With DFT-HSE06, we obtain for the Ga2AsSb (100) surface (P2_1, monoclinic) (11.4 Å thick film) a DOS within ~0.2 eV of EF of 0.170 states/eV per atom.
Calculations on a molybdenum-on-chromium substitution in CrPt5 (Amm2, orthorhombic) (1-in-6 replacement) with DFT-r2SCAN yield a DOS within ~0.4 eV of EF of 1.189 states/eV per atom, a spin polarization near the Fermi level of 6.70 %, a total magnetic moment per cell of 3.243 μ_B and a largest atomic spin magnetic moment of 3.295 μ_B.
With DFT-r2SCAN, we obtain for a gallium-on-germanium substitution (site 3 of 5) in Sn6Ge5Si5 (P3m1, trigonal) (1-in-15 replacement) a substitution energy E_sub of 0.1 eV.
Calculations on the (110) surface of HgZn2S3 (P21) (11.4 Å film) with DFT-HSE06 yield an ionization potential of 6.6 eV.
Calculations on La substituting for Sr (next to 4 P and 3 Pt) in Sr4Pt3P (Pmm2) (1 in 16) with DFT-HSE06 (remark: doubtful: it includes the strain energy of another functional's geometry) yield a substitution energy E_sub of -0.5 eV.
With HISS, we obtain for the InAu2Sb (11-20) surface (R-3m, rhombohedral) (8.3 Å thick film) (remark: doubtful: it includes the strain energy of another functional's geometry) a surface energy γ of 0.5 J/m2.
With r²SCAN+rVV10, we obtain for Re substituting for Cu in Cu2ZnSnS4 (I-42m) (1 in 8) (remark: doubtful: the moment doesn't fit the electron count, so bands are partly filled on this k-mesh) a total magnetic moment per cell of 0.757 μ_B and a largest atomic spin magnetic moment of 0.278 μ_B.
With DFT (LDA), we obtain for Cs2AgGaCl6 (Fm-3m, cubic) a calculated band-gap energy of 0.8 eV.
With BEEF-vdW, we obtain for Pd4NiAlP (P4/mmm, tetragonal) a DOS within ~0.4 eV of EF of 0.268 states/eV per atom.
With DFT-r2SCAN, we obtain for Cs2U2O6BrCl (Pm, monoclinic) an ω_max(Γ) of the simulation cell of 840.5 cm⁻¹ and a mixing energy relative to CsUO3Cl and CsUO3Br in the P21/m structure of 0.918 meV/atom.
Calculations on W6P5N (P-62m, hexagonal) with DFT-r2SCAN yield a DOS within ~0.4 eV of EF of 0.430 states/eV per atom and a mixing energy relative to WN and WP in the P-6m2 structure of 115.8 meV/atom.
With DFT-r2SCAN, we obtain for the SrLaIr2Ge4 (010) surface (Amm2, orthorhombic) (4.4 Å thick film) a work function φ of 2.9 eV.
With DFT-PBEsol, we obtain for BaCoRhGe2 (I-4m2) a DOS within ~0.2 eV of EF of 0.344 states/eV per atom, a shear modulus (VRH average) of 43.02 GPa, an E_Hill of 107.7 GPa, a second-order elastic constant C11 of 148.4 GPa, a second-order elastic constant C12 of 64.08 GPa and a second-order elastic constant C13 of 53.55 GPa.
Calculations on FeC6N6H8O2 (C2/m, monoclinic) with HISS yield a calculated occupied-unoccupied gap of 4.551 eV and a largest atomic spin magnetic moment of 3.626 μ_B.
With DFT-PBEsol, we obtain for an antimony-on-iridium substitution in calcium iridate (P6_322, hexagonal) (1-in-6 replacement) a DOS within ~0.4 eV of EF of 0.379 states/eV per atom.
With DFT (LDA), we obtain for a film, in (100) orientation, of InAlO3 (roughly 10 angstroms thick, using the ordered phase's crystallographic axes, outermost oxygen atoms replaced by sulfur) an ionization potential of 6.7 eV.
With OFR2, we obtain for Mn3Ir (Fm-3m, cubic) a DOS within ~0.4 eV of EF of 0.883 states/eV per atom, a spin polarization near the Fermi level of 1.64 % and a largest atomic spin magnetic moment of 3.917 μ_B. Experimentally, Mn3Ir (phase not stated) has an ordered moment of 2.6 μB (for Mn).
With SCAN+rVV10, we obtain for the (11-20) surface of TiCoSi4 (R-3m) (3.6 Å film) (remark: doubtful: it includes the strain energy of another functional's geometry) a surface energy γ of 1.9 J/m2.
With DFT-HSE06, we obtain for the In5As2Sb3 (010) surface (Cm, monoclinic) (6.7 Å thick film) an ionization potential of 5.1 eV.
Calculations on a neutral Sr vacancy in SrCoSi (P4/nmm) (24-atom cell, from the pure elements) with PET-MAD-S 1.6 (machine-learned potential) yield an energy of formation of 2.1 eV.
Calculations on the neutral oxygen vacancy (1-fold site) in SrGeV2O8 (P-3, trigonal) (36-atom host supercell) with DFT-HSE06 yield a calculated max. energy gap near EF of 2.346 eV, a calculated occupied-unoccupied gap of 0.994 eV, a total magnetic moment per cell of 2 μ_B and a largest atomic spin magnetic moment of 1.686 μ_B.
Calculations on In substituting for Pd (site 2 of 4) in YV2Pd9 (P4/mmm) (1 in 18) with DFT-PBEsol yield a substitution energy E_sub of 0.0 eV.
With DFT-HSE06, we obtain for the Ta4Mo3 (100) surface (C2/m, monoclinic) (5.1 Å thick film) a calculated band-gap energy of 0.0 eV.
Calculations on the TaPd2Cu (100) surface (I4/mmm, tetragonal) (7.7 Å thick film) with rev-vdW-DF2 yield a DOS within ~0.2 eV of EF of 0.779 states/eV per atom.